Calculations on α-Mg3Bi2 with r2SCAN yield a ρ of 5.84 g/cc, an energy above the convex hull of competing phases of 10 meV/atom and a cohesive energy (E_coh) of 2.26 eV atom⁻¹. In experiments on Mg3Bi2 (P-3m1), the density is 5.945 g/cm³ (298 K).
With r2SCAN, we obtain for NaPd3Hg5 (space group P4/nmm, #129) a ρ of 12.31 g/cc, an energy above the convex hull of competing phases of 50 meV/atom, a cohesive energy (E_coh) of 1.94 eV atom⁻¹ and a total DOS at the Fermi energy of 0.34 per eV per atom.
With r2SCAN+rVV10, we obtain for Sr2AlWO6 (space group Fm-3m) a ρ of 6.95 g/cc, an energy above the convex hull of competing phases of 41 meV/atom, a cohesive energy (E_coh) of 6.38 eV atom⁻¹ and a total DOS at the Fermi energy of 0.33 per eV per atom.
With r2SCAN, we obtain for CsSc2TaO6 (space group R-3, #148) a ρ of 4.54 g/cc, an energy above the convex hull of competing phases of 59 meV/atom and a cohesive energy (E_coh) of 6.67 eV atom⁻¹.
With r2SCAN+rVV10, we obtain for PbAs2O6 (space group P-31m) a ρ of 6.64 g/cc, an energy above the convex hull of competing phases of -75 meV/atom and a cohesive energy (E_coh) of 4.38 eV atom⁻¹. When it is measured, the density is 6.42 g/cm³ (288 K, specific gravity 15/15 C, crystalline salt).
With r2SCAN, we obtain for LuBi3O6 (space group R3, #146) a ρ of 9.52 g/cc, an energy above the convex hull of competing phases of 70 meV/atom and a cohesive energy (E_coh) of 4.68 eV atom⁻¹.
With r2SCAN+rVV10, we obtain for ZnSnGe4As2 (space group P-4m2, #115) a ρ of 5.43 g/cc, an energy above the convex hull of competing phases of 66 meV/atom, a cohesive energy (E_coh) of 3.50 eV atom⁻¹ and a total DOS at the Fermi energy of 0.04 per eV per atom.
With r2SCAN, we obtain for PdCu4Cd4In (space group R3m, #160) a ρ of 9.54 g/cc, an energy above the convex hull of competing phases of 73 meV/atom, a cohesive energy (E_coh) of 2.70 eV atom⁻¹ and a total DOS at the Fermi energy of 0.25 per eV per atom.
With r2SCAN, we obtain for AlSb7O19 (space group C2, #5) (spin polarisation off) a ρ of 6.50 g/cc and a cohesive energy (E_coh) of 4.40 eV atom⁻¹.
Calculations on ordered Hf0.5Ti0.5O2 (space group I41/amd, #141) with r2SCAN yield a ρ of 6.62 g/cc, an energy above the convex hull of competing phases of 108 meV/atom and a cohesive energy (E_coh) of 7.19 eV atom⁻¹. As measured, Hf0.5Ti0.5O2 (Pbcn) has a density of 7.21 g/cm³.
Calculations on ordered Cs2MgCd0.5Zn1.5Te4 (space group C2, #5) with r2SCAN yield a ρ of 4.79 g/cc, an energy above the convex hull of competing phases of 0 meV/atom and a cohesive energy (E_coh) of 2.65 eV atom⁻¹.
With r2SCAN, we obtain for Li3Ba2NbN4 (space group C2/c, #15) a ρ of 4.79 g/cc, an energy above the convex hull of competing phases of 4 meV/atom and a cohesive energy (E_coh) of 4.43 eV atom⁻¹.
With r2SCAN+rVV10, we obtain for Cs2MgSnTe4 (space group I-42m) a ρ of 4.93 g/cc, an energy above the convex hull of competing phases of -18 meV/atom and a cohesive energy (E_coh) of 3.06 eV atom⁻¹.
With r2SCAN+rVV10, we obtain for Ga8Ge2As8H9Cl8F (space group P3m1, #156) a ρ of 3.58 g/cc, an energy above the convex hull of competing phases of 48 meV/atom and a cohesive energy (E_coh) of 3.06 eV atom⁻¹.
Calculations on AlRh3Ir8V12O48 (space group C2/m, #12) with r2SCAN+U yield a ρ of 6.19 g/cc and an energy above the convex hull of competing phases of 47 meV/atom.
With r2SCAN, we obtain for Ti2NbHgB4 (space group P-6m2, #187) a ρ of 7.87 g/cc, an energy above the convex hull of competing phases of 84 meV/atom, a cohesive energy (E_coh) of 5.89 eV atom⁻¹ and a total DOS at the Fermi energy of 0.33 per eV per atom.
Calculations on LiCa3La3Mg6Au8Te6 (space group P4/nmm, #129) with r2SCAN yield a ρ of 7.58 g/cc, an energy above the convex hull of competing phases of 35 meV/atom, a cohesive energy (E_coh) of 3.77 eV atom⁻¹ and a total DOS at the Fermi energy of 0.28 per eV per atom.
Calculations on Si3P4 (space group P21/m, #11) with r2SCAN yield a ρ of 1.65 g/cc, an energy above the convex hull of competing phases of 52 meV/atom and a cohesive energy (E_coh) of 4.06 eV atom⁻¹.
With r2SCAN+rVV10, we obtain for Pr2O2S (space group I4/mmm, #139) a ρ of 6.02 g/cc and an energy above the convex hull of competing phases of 115 meV/atom. Experiment gives Pr2O2S (hexagonal, P-3m1) a density of 6.16 g/cm³.
With r2SCAN+rVV10, we obtain for Ga4SnTe9 (space group P4, #75) a ρ of 5.81 g/cc, an energy above the convex hull of competing phases of 25 meV/atom and a cohesive energy (E_coh) of 3.02 eV atom⁻¹.
With r2SCAN+rVV10, we obtain for ordered CdGa0.5Al0.5SbTe (space group Pm, #6) a ρ of 5.42 g/cc, an energy above the convex hull of competing phases of 19 meV/atom and a cohesive energy (E_coh) of 2.85 eV atom⁻¹.
Calculations on Rb9In4As7 (space group P-1) with r2SCAN yield a ρ of 4.10 g/cc, an energy above the convex hull of competing phases of 25 meV/atom and a cohesive energy (E_coh) of 2.39 eV atom⁻¹.
With r2SCAN+rVV10, we obtain for Tl2SrSb4Si4O20 (space group Pc, #7) a ρ of 5.32 g/cc and an energy above the convex hull of competing phases of 36 meV/atom.
Calculations on HfZrOsPdSb2 (space group R3m, #160) with PBEsol yield a ρ of 10.78 g/cc and an energy above the convex hull of competing phases of 0 meV/atom.